| crystal | theory | remark | result |
|---|---|---|---|
| Si0.53125Ge0.34375Sn0.125/Si0.21875Ge0.78125 on Ge(110) | HSE06+SOC | - | electron barrier from the first layer into the second 0.138 eV; hole barrier from the first layer into the second -0.092 eV; calculated first layer's gap 0.786 eV; calculated second layer's gap 0.832 eV |
| N-terminated MoN(11−20) (δ-MoN type)–Ni(111) interface | r²SCAN+rVV10 | - | work of separation 2.39 J/m²; work of adhesion (at most twice the metal's surface energy) 2.39 J/m²; contact angle 92 degrees; spacing 0.94 Å |
| Sc5Si3/Si(100), with interfacial S | r²SCAN with HSE06 band edges | this method failed its lab check | electron barrier 0.21 eV; hole barrier 0.91 eV |
| tetragonal AgInS2(101) on top of tetragonal CdSiAs2(101), lattice match 2 | DFT-HSE06 | this method missed its lab check | valence offset (film less substrate) -0.04 eV; conduction offset (film less substrate) -0.04 eV |